First-principles data

According to PBEsol, the band of the O-H stretch of weakly hydrogen-bonded OH bonded to Si (the higher in wavenumber of 2 such; one mode per cell) at the reacting site before the step O-HfI3* + NH3 → O-HfI2(NH2)* + HI (earlier: HfI4 binds at O-H and loses I as HI) on (101)-oriented alpha-cristobalite SiO2 with 4.9 Q3 Si-OH surface sites per nm² (1.6 nm² surface cell) (remark: not checked against measurements) has an infrared intensity (per cell, field normal to the surface) of 1.1 km/mol.